DFT results

With r2SCAN + a Boltzmann size-effect model, we obtain for Pd2In (space group Pnma) ((111) top surface, current along [1-10], single crystal with fully diffuse surfaces) (remark: not checked against measurements; its bulk resistivity comes from a calculation that missed its lab check) a ρ_film (5 nm, 295 K) of 38.9 uOhm cm, a ρ_film (10 nm, 295 K) of 28.9 uOhm cm and a ρ_film (20 nm, 295 K) of 23.4 uOhm cm.